First-principles data

BaTi2V2O9 (Pmmn); PBE+U; volume 12.7 Å³/atom
gold copper iron arsenide AuCuFe<sub>2</sub>As<sub>2</sub> (P-4m2); PBE; volume 15.2 Å³/atom
scandium lead tantalum oxide ScPb<sub>2</sub>TaO<sub>6</sub> (Amm2), +4.5% (100) biaxial strain; PBE; volume 15.1 Å³/atom
SnBrI (P3m1); optB88-vdW; volume 38.7 Å³/atom